{"formula": "GaTeBr", "sg": "Pmn21, #31", "xc": "HSE06+D3", "formation enthalpy [eV/atom]": -0.65}